otherwise H-saturated Si(110) surface, band of the Si-H stretch of SiH bonded to three Si (3 modes per cell) at the reacting site before the step SiH2Cl* → SiH* + HCl(g) (at two bonded surface atoms (Si-SiH2Cl and Si-H)), slab model with a cell area of 1.3 nm²; rev-vdW-DF2 (remark: not checked against measurements); infrared intensity (per cell, field normal to the surface): 21 km/mol